Computed values

Task: estimate the DFT (r2SCAN) result for GaSb (F-43m) with Ge on 6.25% of the Ga sites (1.1×10²¹ cm⁻³) (periodic array of neutral dopants, at the undoped r2SCAN+rVV10 lattice, site symmetry -43m) (remark: not checked against measurements).
Answer: average first-shell distance around germanium 2.691 Å, Ge off-centering distance 0.00 Å and mean nearest-neighbour distance at the substitution site in the pristine host 2.643 Å

Q: What does DFT (r2SCAN) give for F-43m GaP containing 3.9×10²⁰ cm⁻³ of Ge_Ga defects (1.56% of Ga sites) (periodically repeated neutral impurity with -43m point symmetry, at the pure host's r2SCAN lattice constants) (remark: not checked against measurements)?
A: The average first-shell distance around germanium is 2.390 Å, the Ge off-centering distance is 0.00 Å and the mean nearest-neighbour distance at the substitution site in the pristine host is 2.361 Å.